formula; case; functional; remark; shortest nonbonded H···Au distance between adsorbate H and surface Au [Å]; largest change in Si-H bond length on adsorption [Å]
SiH4 adsorbed on bare Au(111); coverage 0.86 per nm², intact; r2SCAN+rVV10; the real surface's reconstruction is left out; 2.70; 0.008